{"formula": "SiF₃CH₃(ads) → SiF₂CH₃(ads) + F(ads) on Si-terminated PtSi(011) (axes b < a < c)", "xc": "harmonic transition-state theory on RPBE//rev-vdW-DF2", "remark": "the reactant is unbound in this method, so this means little", "log10(k_f/s⁻¹) at 200 °C": -0.4, "log10(k_f/s⁻¹) at 300 °C": 1.8, "log10(k_f/s⁻¹) at 400 °C": 3.3}
{"formula": "CCHCHCCHC* → CCHCHC* + CHC* on Ru(0001) precovered with 9.8 O atoms/nm²", "case": "lateral cell area: 1.02 nm²", "xc": "harmonic transition-state theory on r²SCAN+rVV10//rev-vdW-DF2", "remark": "the same calculation in rev-vdW-DF2 missed its lab check on clean surfaces' barriers; the layer rearranges into a higher form than its reference, and a lower one may exist; the barrier may be too low, as DFT didn't follow the whole path", "log10(k_f/s⁻¹) at 200 °C": -2.7, "log10(k_f/s⁻¹) at 300 °C": 0.1, "log10(k_f/s⁻¹) at 400 °C": 2.1, "log10 of the backward rate constant in site⁻¹ s⁻¹ at 300 °C and unit coverages": 2.7}
{"formula": "cleavage of chlorine from surface-bound CH₃Cl, with CH₃ and Cl both staying adsorbed, on NbSi₂(101̄2) terminated by silicon", "xc": "harmonic transition-state theory on optB88-vdW//rev-vdW-DF2", "remark": "the same calculation in rev-vdW-DF2 missed its lab check on barriers", "log10(k_f/s⁻¹) at 200 °C": 7.5, "log10(k_f/s⁻¹) at 300 °C": 8.6, "log10(k_f/s⁻¹) at 400 °C": 9.4, "log10 of the backward rate constant in site⁻¹ s⁻¹ at 300 °C and unit coverages": -7.6, "base-10 logarithm of the reactive sticking coefficient at 300 °C": -3.3}
{"formula": "Ta(NH₂)I₄* isomerization to Ta(HI)(NH)I₃* on ε-TaN(101̄1) (N termination)", "xc": "harmonic transition-state theory on rev-vdW-DF2", "remark": "this method missed its lab check on barriers; the barrier may be far too high, as the path may not begin at the reactant's lowest pose; only an estimate, as no saddle converged; a reactant or product has no intact minimum", "log10(k_f/s⁻¹) at 200 °C": -17.7, "log10(k_f/s⁻¹) at 300 °C": -12.1, "log10(k_f/s⁻¹) at 400 °C": -8.2}
{"formula": "reaction Mo(C6H6)* + O* → Mo(cyclo[CCHCHCHCHCH])* + OH* on Mo(111)", "xc": "harmonic transition-state theory on optB88-vdW//rev-vdW-DF2", "remark": "the same calculation in rev-vdW-DF2 missed its lab check on barriers", "log10(k_f/s⁻¹) at 200 °C, per site at unit coverages": -0.5, "log10(k_f/s⁻¹) at 300 °C, per site at unit coverages": 1.7, "log10(k_f/s⁻¹) at 400 °C, per site at unit coverages": 3.3, "log10 of the backward rate constant in site⁻¹ s⁻¹ at 300 °C and unit coverages": 6.3}
{"formula": "the reaction SiCl2N(C(CH3)(NCH(CH3)2))(CH(CH3)2)* → SiClN(C(CH3)(NCH(CH3)2))(CH(CH3)2)* + Cl* on Si-terminated CoSi2(111)", "xc": "harmonic transition-state theory on optB88-vdW//rev-vdW-DF2", "remark": "the same calculation in rev-vdW-DF2 missed its lab check on barriers", "log10(k_f/s⁻¹) at 200 °C": 7.8, "log10(k_f/s⁻¹) at 300 °C": 8.8, "log10(k_f/s⁻¹) at 400 °C": 9.5, "log10 of the backward rate constant in site⁻¹ s⁻¹ at 300 °C and unit coverages": 8.6}
{"formula": "the reaction RhCp(CO)2* → Rh(CO)2* + (Cp)* on Si-terminated MnP-type RhSi(011) (axes b < a < c)", "xc": "harmonic transition-state theory on rev-vdW-DF2", "remark": "this method missed its lab check on barriers; the saddle is mainly another motion than the bond's breaking", "log10(k_f/s⁻¹) at 200 °C": 8.8, "log10(k_f/s⁻¹) at 300 °C": 9.3, "log10(k_f/s⁻¹) at 400 °C": 9.7, "log10 of the backward rate constant in site⁻¹ s⁻¹ at 300 °C and unit coverages": -0.2, "base-10 logarithm of the reactive sticking coefficient at 300 °C": 0.0}
{"formula": "reaction Ti(CH3CH(CH3)O)2* → Ti(CH3CH(CH3)O)(CH3C(CH3)O)* + H* on Si-terminated C49-TiSi2(021) (axes a < c < b)", "xc": "harmonic transition-state theory on RPBE//rev-vdW-DF2", "remark": "the surface itself rearranges; the barrier may be too low, as DFT didn't follow the whole path; the saddle is mainly another motion than the bond's breaking", "log10(k_f/s⁻¹) at 200 °C": -1.2, "log10(k_f/s⁻¹) at 300 °C": 1.2, "log10(k_f/s⁻¹) at 400 °C": 2.8, "log10 of the backward rate constant in site⁻¹ s⁻¹ at 300 °C and unit coverages": -1.6}
{"formula": "dissociation of adsorbed CH₃NHCCH₂ into adsorbed CH₂CNHCH₂ and H on Rh(111)", "xc": "harmonic transition-state theory on optB88-vdW//rev-vdW-DF2", "remark": "the same calculation in rev-vdW-DF2 missed its lab check on barriers", "log10(k_f/s⁻¹) at 200 °C": 6.8, "log10(k_f/s⁻¹) at 300 °C": 8.0, "log10(k_f/s⁻¹) at 400 °C": 8.8, "log10 of the backward rate constant in site⁻¹ s⁻¹ at 300 °C and unit coverages": 6.8}
{"formula": "dissociation of adsorbed CH₂C(CH₂)OH into adsorbed CH₂C(CH)OH and H on Ir(111)", "xc": "harmonic transition-state theory on rev-vdW-DF2", "remark": "this method missed its lab check on barriers", "log10(k_f/s⁻¹) at 200 °C": 8.0, "log10(k_f/s⁻¹) at 300 °C": 8.8, "log10(k_f/s⁻¹) at 400 °C": 9.4, "log10 of the backward rate constant in site⁻¹ s⁻¹ at 300 °C and unit coverages": 7.1}
{"formula": "the reaction N2* → 2 N* on Al/Ir-terminated IrAl(110)", "xc": "harmonic transition-state theory on rev-vdW-DF2", "remark": "this method missed its lab check on barriers; a much lower path may exist", "log10(k_f/s⁻¹) at 200 °C": -18.2, "log10(k_f/s⁻¹) at 300 °C": -13.0, "log10(k_f/s⁻¹) at 400 °C": -9.3, "log10 of the backward rate constant in site⁻¹ s⁻¹ at 300 °C and unit coverages": -6.1, "base-10 logarithm of the reactive sticking coefficient at 300 °C": -23.7}
{"formula": "reaction Ni(iPr-amd)2* → Ni(CH3CH(CH3)NC(CH2)NCH(CH3)CH3)(iPr-amd)* + H* on Ni/Si-terminated NiSi(111) precovered with 2.6 Si per nm²", "case": "1.54 nm² cell, iPr-amd: N,N'-diisopropylacetamidinate", "xc": "harmonic transition-state theory on RPBE//rev-vdW-DF2", "remark": "the surface itself rearranges; the layer rearranges into a higher form than its reference, and a lower one may exist; may be too fast, as any rise to the separated fragments isn't counted", "log10(k_f/s⁻¹) at 200 °C": -12.1, "log10(k_f/s⁻¹) at 300 °C": -7.8, "log10(k_f/s⁻¹) at 400 °C": -4.7}
{"formula": "reaction Sc(Me-amd)2* + H* → Sc(Me-amd)* + HMe-amd* on Al/Sc-terminated Al3Sc(111)", "case": "HMe-amd: N,N'-dimethylacetamidine, Me-amd: N,N'-dimethylacetamidinate", "xc": "harmonic transition-state theory on RPBE//rev-vdW-DF2", "log10(k_f/s⁻¹) at 200 °C, per site at unit coverages": -11.9, "log10(k_f/s⁻¹) at 300 °C, per site at unit coverages": -7.6, "log10(k_f/s⁻¹) at 400 °C, per site at unit coverages": -4.6, "log10 of the backward rate constant in site⁻¹ s⁻¹ at 300 °C and unit coverages": 6.6}
{"formula": "reaction SiCl2I* → SiCl2* + I* on Si-terminated ZrSi2(021) (axes c < a < b)", "xc": "harmonic transition-state theory on RPBE//rev-vdW-DF2", "log10(k_f/s⁻¹) at 200 °C": 10.4, "log10(k_f/s⁻¹) at 300 °C": 10.7, "log10(k_f/s⁻¹) at 400 °C": 11.0, "log10 of the backward rate constant in site⁻¹ s⁻¹ at 300 °C and unit coverages": 2.6}
{"formula": "the reaction MoONCl* → MoON* + Cl* on Mo/N-terminated β-Mo2N(001)", "xc": "harmonic transition-state theory on rev-vdW-DF2", "remark": "this method missed its lab check on barriers", "log10(k_f/s⁻¹) at 200 °C": 6.8, "log10(k_f/s⁻¹) at 300 °C": 7.8, "log10(k_f/s⁻¹) at 400 °C": 8.5, "log10 of the backward rate constant in site⁻¹ s⁻¹ at 300 °C and unit coverages": 10.7}
{"formula": "I transfer from adsorbed Al(CH₃CH(CH₂)CH₃)I to the Al-terminated γ-TiAl(110) surface leaving adsorbed Al(CH₃CH(CH₂)CH₃)", "xc": "harmonic transition-state theory on r²SCAN+rVV10//rev-vdW-DF2", "remark": "the same calculation in rev-vdW-DF2 missed its lab check on barriers; the slab's lower magnetic state isn't used", "log10(k_f/s⁻¹) at 200 °C": 11.8, "log10(k_f/s⁻¹) at 300 °C": 11.9, "log10(k_f/s⁻¹) at 400 °C": 12.0, "log10 of the backward rate constant in site⁻¹ s⁻¹ at 300 °C and unit coverages": 11.8}
{"formula": "dissociation of adsorbed C₂H₄ into adsorbed CH₂CH and H on W(110)", "xc": "harmonic transition-state theory on optB88-vdW//rev-vdW-DF2", "remark": "the same calculation in rev-vdW-DF2 missed its lab check on barriers", "log10(k_f/s⁻¹) at 200 °C": 10.7, "log10(k_f/s⁻¹) at 300 °C": 11.1, "log10(k_f/s⁻¹) at 400 °C": 11.5, "log10 of the backward rate constant in site⁻¹ s⁻¹ at 300 °C and unit coverages": 4.9, "base-10 logarithm of the reactive sticking coefficient at 300 °C": 0.0}
{"formula": "surface reaction RuH₂(PF₃)₄_ads + H_ads → RuH(PF₃)₄_ads + H₂_ads on Al-terminated RuAl(100)", "xc": "harmonic transition-state theory on r²SCAN+rVV10//rev-vdW-DF2", "remark": "the same calculation in rev-vdW-DF2 missed its lab check on barriers", "log10(k_f/s⁻¹) at 200 °C, per site at unit coverages": 12.2, "log10(k_f/s⁻¹) at 300 °C, per site at unit coverages": 12.2, "log10(k_f/s⁻¹) at 400 °C, per site at unit coverages": 12.2, "log10 of the backward rate constant in site⁻¹ s⁻¹ at 300 °C and unit coverages": 2.7}
{"formula": "dissociation step CHOH(a) → CH(a) + OH(a) on the Si-terminated (101̄1) slab of hexagonal MoSi₂", "xc": "harmonic transition-state theory on RPBE//rev-vdW-DF2", "log10(k_f/s⁻¹) at 200 °C": 6.9, "log10(k_f/s⁻¹) at 300 °C": 7.9, "log10(k_f/s⁻¹) at 400 °C": 8.6, "log10 of the backward rate constant in site⁻¹ s⁻¹ at 300 °C and unit coverages": -2.6}
{"formula": "the reaction cyclo[CH(O)CH2CHCHCHCHCH2CH]* + O* → cyclo[C(O)CH2CHCHCHCHCH2CH]* + OH* on Cu(111)", "xc": "harmonic transition-state theory on optB88-vdW//rev-vdW-DF2", "remark": "the same calculation in rev-vdW-DF2 missed its lab check on barriers", "log10(k_f/s⁻¹) at 200 °C, per site at unit coverages": 3.0, "log10(k_f/s⁻¹) at 300 °C, per site at unit coverages": 4.9, "log10(k_f/s⁻¹) at 400 °C, per site at unit coverages": 6.3, "log10 of the backward rate constant in site⁻¹ s⁻¹ at 300 °C and unit coverages": -4.0}
{"formula": "cleavage of bromine from surface-bound AlBr₂, with AlBr and Br both staying adsorbed, on Al₃Ti(110) terminated by aluminum", "xc": "harmonic transition-state theory on RPBE//rev-vdW-DF2", "log10(k_f/s⁻¹) at 200 °C": 9.4, "log10(k_f/s⁻¹) at 300 °C": 10.0, "log10(k_f/s⁻¹) at 400 °C": 10.4, "log10 of the backward rate constant in site⁻¹ s⁻¹ at 300 °C and unit coverages": 11.8}
{"formula": "the reaction CH3NCH2* → CH3NCH* + H* on Hf/N-terminated HfN(100)", "xc": "harmonic transition-state theory on optB88-vdW//rev-vdW-DF2", "remark": "the same calculation in rev-vdW-DF2 missed its lab check on barriers; the program warned about an electronic state", "log10(k_f/s⁻¹) at 200 °C": 6.6, "log10(k_f/s⁻¹) at 300 °C": 7.7, "log10(k_f/s⁻¹) at 400 °C": 8.5, "log10 of the backward rate constant in site⁻¹ s⁻¹ at 300 °C and unit coverages": 7.5, "base-10 logarithm of the reactive sticking coefficient at 300 °C": 0.0}
{"formula": "H₂O(ad) + O(ad) → 2 OH(ad) on NiSi₂(111) (Si termination)", "xc": "harmonic transition-state theory on RPBE//rev-vdW-DF2", "log10(k_f/s⁻¹) at 200 °C, per site at unit coverages": 11.5, "log10(k_f/s⁻¹) at 300 °C, per site at unit coverages": 11.6, "log10(k_f/s⁻¹) at 400 °C, per site at unit coverages": 11.7, "log10 of the backward rate constant in site⁻¹ s⁻¹ at 300 °C and unit coverages": -4.7}
{"formula": "elementary step Ni(PF₃)₄* → Ni(PF₃)₃* + PF₃* on NiAl(110) with mixed Al/Ni termination", "xc": "harmonic transition-state theory on rev-vdW-DF2", "remark": "this method missed its lab check on barriers", "log10(k_f/s⁻¹) at 200 °C": 0.2, "log10(k_f/s⁻¹) at 300 °C": 2.5, "log10(k_f/s⁻¹) at 400 °C": 4.2, "log10 of the backward rate constant in site⁻¹ s⁻¹ at 300 °C and unit coverages": -7.6, "base-10 logarithm of the reactive sticking coefficient at 300 °C": -11.6}
{"formula": "the reaction COOH* → CO* + OH* on Al/Rh-terminated RhAl(110)", "xc": "harmonic transition-state theory on optB88-vdW//rev-vdW-DF2", "remark": "the same calculation in rev-vdW-DF2 missed its lab check on barriers; the saddle is mainly another motion than the bond's breaking", "log10(k_f/s⁻¹) at 200 °C": 7.8, "log10(k_f/s⁻¹) at 300 °C": 8.8, "log10(k_f/s⁻¹) at 400 °C": 9.5, "log10 of the backward rate constant in site⁻¹ s⁻¹ at 300 °C and unit coverages": -1.0}
{"formula": "cyclo[CCHCH₂CHCHCH]* → cyclo[CCHCHCHCHCH]* + H* on Co(0001)", "xc": "harmonic transition-state theory on r²SCAN+rVV10//rev-vdW-DF2", "remark": "the same calculation in rev-vdW-DF2 missed its lab check on barriers", "log10(k_f/s⁻¹) at 200 °C": 8.4, "log10(k_f/s⁻¹) at 300 °C": 9.3, "log10(k_f/s⁻¹) at 400 °C": 9.9, "log10 of the backward rate constant in site⁻¹ s⁻¹ at 300 °C and unit coverages": 2.5}
{"formula": "the reaction cyclo[C(CH2CH3)CH2CH2CH2CH]* → cyclo[C(CH2CH3)CH2CH2CHCH]* + H* on Si-terminated IrSi(011) (axes b < a < c)", "xc": "harmonic transition-state theory on optB88-vdW//rev-vdW-DF2", "remark": "the same calculation in rev-vdW-DF2 missed its lab check on barriers", "log10(k_f/s⁻¹) at 200 °C": 6.2, "log10(k_f/s⁻¹) at 300 °C": 7.5, "log10(k_f/s⁻¹) at 400 °C": 8.4, "log10 of the backward rate constant in site⁻¹ s⁻¹ at 300 °C and unit coverages": 6.0, "base-10 logarithm of the reactive sticking coefficient at 300 °C": -0.3}